PBEsol on HSE06 geometries predicts that the S_O defect in monoclinic ZrO2 (charge +1, spin 1/2, on the O site with 3 Zr at a mean 2.09 Å, about C1 symmetry, nucleus: Zr with 6 O at 2.06 to 2.27 Å and 1 S at 2.45 Å, 2.45 Å from the atom with the most spin) (remark: this charge is never the stable one; the isotropic part is numerically unsure by about 3 MHz; the isotropic part lacks core polarization) has an isotropic ⁹¹Zr hyperfine coupling a of -5.76 MHz.